Formula; Symmetry; Theory; Shear modulus μ [GPa]; Elastic modulus (E) [GPa]; Poisson's ratio ν; Mass per unit volume [g/cm^3]; Bulk modulus (K) [GPa]; Universal anisotropy factor AU; experiment
orthorhombic Cu5Au6; Immm; r²SCAN; 22.5; 64.2; 0.42; 14.8; 141; 8.4; -
cubic RhPdInSn; F-43m; r²SCAN; 30.1; 84.4; 0.40; 10.7; 145; 0.73; -
tetragonal ScVP; P4/nmm; r²SCAN; 83.4; 211; 0.26; 4.60; 148; 2.3; -
orthorhombic CsHoZnTe3; Cmcm; r2SCAN+rVV10; 15.3; 37.6; 0.23; 5.86; 22.1; 1.1; density 5.847 g/cm³ (orthorhombic, 153 K, calculated from X-ray cell)